| Crystal | Space group | System | Theory | Calculated bandgap [eV] | lab value |
|---|---|---|---|---|---|
| Pt1 S1 Se1 | - | 2D slab, in-plane ε$_{xx}$ = ε$_{yy}$ = +1% | PW91 | 1.48 | - |
| ordered In$_{0.5}$Al$_{1.5}$O$_3$ | R$\bar{3}$, #148 | R3 ordered phase, 12% dissimilar pairs | HSE06@PBE | 5.41 | - |
| YTaO4 | P-4m2 | at 12 GPa | GW (G0W0 from PBE) | 3.63 | YTaO4 (phase not stated): optical gap = 5.1 eV (undoped, absorption and luminescence spectra) |
| Ba1 S1 | P6$_3$/mmc, #194 | [1$\bar{1}$00] axis strained uniaxially by +2.4% | DFT (PBE) | 2.31 | unstrained Ba1 S1 (rock salt, Fm-3m): band gap = 3.8 eV |